| Formula | Symmetry | Case | Functional | Remark | Result |
|---|---|---|---|---|---|
| ScTiCu4Zn2 | P4/mmm | - | r²SCAN | - | 3d orbital population per Sc atom (occupied states) 2.2; mean energy of the filled scandium 3d states measured from the Fermi level -2.15 eV; 3d orbital population per Ti atom (occupied states) 3.2; mean energy of the filled titanium 3d states measured from the Fermi level -1.83 eV; 3d orbital population per Cu atom (occupied states) 9.7; mean energy of the filled copper 3d states measured from the Fermi level -3.38 eV |
| C15H16INO3 | P21 | - | r²SCAN+rVV10 | - | me* along b 4.4 m₀; me* (3° from [101]) 8.5 m₀ |
| Ba5Mg4Zn4 | I4/m | - | r²SCAN | - | 5p orbital population per Ba atom (occupied states) 6.0; mean energy of the filled barium 5p states measured from the Fermi level -14.31 eV; 3d orbital population per Zn atom (occupied states) 10; mean energy of the filled zinc 3d states measured from the Fermi level -7.23 eV |
| URu6P4 | P-6m2 | - | r²SCAN | - | real part of the dielectric function at 633 nm 8.5; imaginary permittivity ε″ at 633 nm 24 |
| Y3Mg2Pd3In | Amm2 | - | r²SCAN | metallic, and in good metals electrons carry most of the heat | bulk modulus divided by modulus of rigidity 3.29; speed of sound (longitudinal) 4.24 km s⁻¹; shear sound velocity 1.97 km s⁻¹; average sound velocity 2.22 km s⁻¹; Debye temperature (ΘD) 237 K; minimal lattice thermal conductivity (k_min) 0.59 W/(m K) |
| Ru2MnAl | Fm-3m | - | r²SCAN | - | cell volume per atom 13.1 Å3/atom |
| La2Ru2Ge2C | C2/m | - | r²SCAN | - | electric field gradient (EFG) Vzz at lanthanum nuclei 5.83 ×10²¹ V/m²; quadrupole asymmetry parameter for lanthanum 0.04; abs(CQ) for La 29.1 MHz; highest La NQR frequency 6.23 MHz; electric field gradient (EFG) Vzz at ruthenium nuclei 1.98 ×10²¹ V/m²; quadrupole asymmetry parameter for ruthenium 0.96 |
| Cs4In3PuBr12 | Im-3m | - | r²SCAN+U | - | abs(CQ) for In 123 MHz; highest In NQR frequency 20.4 MHz |
| VWRhIr | I-4m2 | - | r²SCAN | - | formation energy -0.36 eV/atom |
| AgBi2TeS3 | R-3m | - | r²SCAN+rVV10 | - | abs(CQ) for S 3.68 MHz; highest S NQR frequency 1.88 MHz |
| Sc3IrGa3Sn2 | P-62m | 193Ir Mössbauer parameters | r²SCAN | - | Ir isomer shift relative to Ir metal 0.69 mm/s |
| Mn6FeCo5 | Immm | - | r²SCAN | - | iron site moment -2.64 μB |
| Y2Pt3InGa4 | P-4m2 | - | r²SCAN | - | imaginary part of the dielectric constant due to interband transitions at 3 eV 10; imaginary part of the dielectric constant due to interband transitions at 5 eV 7.4 |
| Y4AsP2S | P2/m | - | r²SCAN | - | DOS at the Fermi level 0.20 per eV per atom |
| C14H14O2Se | P-1 | - | r²SCAN+rVV10 shifted to the HSE06 gap | - | refractive index at 589 nm at 36° to the c axis 1.61; 589 nm refractive index along an indicatrix axis inclined at 35° to a 1.88; refractive index at 589 nm in a direction 16° from the b axis 2.17 |
| GdOBr | P4/nmm | - | r²SCAN+rVV10 | - | separation of the two highest valence bands in the VBM spin channel 0.03 eV |
| CoTaNbO6 | P42nm | - | r²SCAN+U | - | separation of the two highest valence bands in the VBM spin channel 0.00 eV |
| EuOs4Sb12 | Im-3 | - | r²SCAN+rVV10 | - | B0 111 GPa |
| NaZnPO4 (sodium zinc phosphate) | I-4 | - | r²SCAN | - | effective hole mass parallel to the ab plane 5.7 m₀; c-axis hole effective mass 9.9 m₀ |
| Pd6TeSe | Amm2 | - | r²SCAN | - | closest Pd–Se contact distance 2.58 Å; closest Pd–Te contact distance 2.67 Å |
| Na4Ag3BaF12 | Im-3 | - | r²SCAN shifted to the HSE06 gap | - | long-wavelength refractive index 1.58; electronic contribution to the dielectric constant 2.50; RI at 589 nm 1.61; Vd 29; direct absorption onset at α = 1 μm⁻¹ 4.00 eV; calculated onset energy in excess of the band gap Eg 0.89 eV |
| Rb2ZnTe2 | Ibam | - | r²SCAN+rVV10 | - | conduction-band effective mass along c 0.84 m₀; me* along b 0.98 m₀; conduction-band effective mass along a 1.3 m₀ |
| CuAuSe2S2 | P21/m | - | r²SCAN | - | mean Cu Bader volume 14.3 Å³; mean Au Bader volume 21.1 Å³; mean Se Bader volume 24.0 Å³; mean S Bader volume 22.2 Å³ |
| Ca3Zn2In | Cmmm | - | r²SCAN | - | imaginary part of the dielectric constant due to interband transitions at 3 eV 6.5; imaginary part of the dielectric constant due to interband transitions at 5 eV 4.3 |
| LaMnFeP2 | I-4m2 | - | r²SCAN | metallic, and in good metals electrons carry most of the heat | bulk modulus divided by modulus of rigidity 1.70; speed of sound (longitudinal) 4.94 km s⁻¹; shear sound velocity 2.83 km s⁻¹; average sound velocity 3.15 km s⁻¹; Debye temperature (ΘD) 361 K; minimal lattice thermal conductivity (k_min) 0.88 W/(m K) |
| Sr4GaSb4 | P42/nmc | - | r²SCAN+rVV10 | metallic, and in good metals electrons carry most of the heat | bulk modulus divided by modulus of rigidity 2.21; speed of sound (longitudinal) 3.54 km s⁻¹; shear sound velocity 1.88 km s⁻¹; average sound velocity 2.10 km s⁻¹; Debye temperature (ΘD) 192 K; minimal lattice thermal conductivity (k_min) 0.38 W/(m K) |
| SrLaBi2S6 | P21/c | - | r²SCAN+rVV10 | - | calculated direct gap Eg,dir with spin-orbit coupling included 1.23 eV |
| PtGe (platinum monogermanide) | C2/m | - | r²SCAN | - | CIE 1976 lightness 77; a* coordinate in CIELAB color space -2; yellowness (b*) -1; C* 2 |
| TiFe2Rh | F-43m | - | r²SCAN + spin-orbit coupling | - | net spin magnetization 1.08 T |
| Bi5V2O12 | C2 | - | HSE06 | - | calculated direct band gap 2.59 eV; calculated band gap including spin-orbit coupling 2.49 eV |
| Rb2HgGa2Cl6 | P-1 | - | r²SCAN+rVV10 | - | calculated direct band gap 3.90 eV; calculated band gap including spin-orbit coupling 3.74 eV |
| SrPuCl6 | R-3 | - | r²SCAN+U | - | absolute local spin moment on Pu including SOC 3.68 μB; total ms (with SOC) 3.84 μB per formula unit |